DFT-LDA gives Ca₂Cu₇Al₃ (space group No. 10) a DOS within ~0.4 eV of E_F of 0.435 states/eV per atom.
WC predicts that a (001)-oriented surface of VOF (space group No. 92) (4.6 Å slab) has a work function Φ of 3.65 eV.
GGA-PBEsol gives a Cu atom occupying a Mn lattice site in MnGa₁₂ (space group No. 204) (substituted fraction x = 1/4) (remark: doubtful) a DOS within ~0.4 eV of E_F of 0.352 states/eV per atom and a near-E_F spin polarization of 2.20 %.
r²SCAN predicts that a (101̄0)-oriented surface of Hf₃Ti₃Ge₂Si (space group No. 189) (12.1 Å slab) has an average nearest-neighbor distance ⟨d_NN⟩ of 2.636 angstrom, a geometric slab thickness excluding atomic radii of 10.51 angstrom and a minimum interatomic distance of 2.514 angstrom.
BEEF-vdW gives Sn₂Ge₇C₃ (space group No. 8) a DOS within ~0.4 eV of E_F of 0.068 states/eV per atom.
N12-SX gives the (100) surface of ThCuAsO (space group P4/nmm) (7.9 Å film) a calculated E_gap of 0.38 eV.
r²SCAN+SOC gives a (100)-oriented surface of Y₂Pd₂In (space group No. 127) (15.3 Å slab) a specific surface energy of 1.41 J/m^2.
r²SCAN predicts that In substituting for Al (site 1 of 3) in Hf2CoAl8 (space group Cmmm) (1 in 24) has a lattice parameter a of 5.775 angstrom, a length of lattice vector b of 5.791 angstrom, a lattice parameter c of 10.74 angstrom, a mean distance between the dopant and its 12 nearest neighbours of 2.933 angstrom and a change in average atomic volume of 1.287 %.
HSEsol gives a (112̄0)-oriented surface of Y₅N (space group No. 166) (5.2 Å slab) a DOS within ~0.2 eV of E_F of 1.220 states/eV per atom.
r²SCAN+D3(BJ)+SOC gives Ir₂PdGa₃ (space group No. 123) an enthalpy of formation of -0.49 eV/atom.
DFT-LDA gives TiNbGaC (space group No. 187) a DOS within ~0.4 eV of E_F of 0.318 states/eV per atom.
HSE predicts that La₄Y₂PSb₅ (space group No. 2) (remark: doubtful: it includes the strain energy of another functional's geometry) has an enthalpy of formation of -1.50 eV/atom.
rMS-RPBEl gives a (010)-oriented surface of Pt₇Cu₄ (space group No. 2) (9.2 Å slab) a work function Φ of 4.95 eV.
DFT-LDA predicts that a Ta atom occupying a W lattice site (site 1 of 4) in W₄STe₇ (space group No. 1) (substituted fraction x = 1/8) (remark: doubtful: it includes the strain energy of another functional's geometry) has a substitutional energy of -0.79 eV.
DFT-LDA predicts that In substituting for Cu in Pt2CuAl (space group P4/mmm) (1 in 8) (remark: doubtful: it includes the strain energy of another functional's geometry) has a substitutional energy of 0.36 eV.
HSE predicts that a neutral vacant In site in BaPt₄In (space group No. 216) (24-atom supercell, referenced to the pure elements) (remark: doubtful: it includes the strain energy of another functional's geometry) has a ΔE_f of 0.95 eV.
PET-OMat-S (machine-learned potential) predicts that AuInBi (space group No. 186) has a cell volume per atom of 27.7 Å3/atom.
r²SCAN predicts that the (10-10) surface of SrIn5 (space group P6/mmm) (9.0 Å film) has a DOS within ~0.2 eV of E_F of 0.426 states/eV per atom.
PET-OMAD-S (machine-learned potential) predicts that a Ga atom occupying a Ta lattice site in θ-TaN (substituted fraction x = 1/18) has a substitutional energy of 3.29 eV.
r²SCAN gives a Se atom occupying an As lattice site (next to 2 Al and 2 Ga) in Ga₅Al₃As₂Sb₆ (space group No. 6) (substituted fraction x = 1/4) a lattice parameter a of 7.352 angstrom, a length of lattice vector b of 4.319 angstrom, a lattice parameter c of 13.96 angstrom, a mean distance between the dopant and its 4 nearest neighbours of 2.608 angstrom and a change in average atomic volume of 0.834 %.
r²SCAN predicts that a (0001)-oriented surface of Ru₄Rh₃ (space group No. 176) (4.3 Å slab) has a specific surface energy of 2.51 J/m^2.
MS-PBEl gives Ca substituting for Na (site 1 of 2) in Na2AgPbCl6 (space group R3) (1 in 8) a DOS within ~0.4 eV of E_F of 0.305 states/eV per atom.
MS-PBEl gives a (110)-oriented surface of ScPd (space group No. 63) (9.4 Å slab) (remark: doubtful: it includes the strain energy of another functional's geometry) a specific surface energy of 1.48 J/m^2.
mBEEF gives a Re atom occupying an Au lattice site in NbAu₂ (space group No. 191) (16.7% Re-doped) a DOS within ~0.4 eV of E_F of 0.741 states/eV per atom.